La₇Hf in Fm3̄m, #225, (311) slab by LDA → surface energy 1.0 J m⁻²
La₄AsN₃ in Pmmn, #59 by r²SCAN → atomic volume 22 Å³ per atom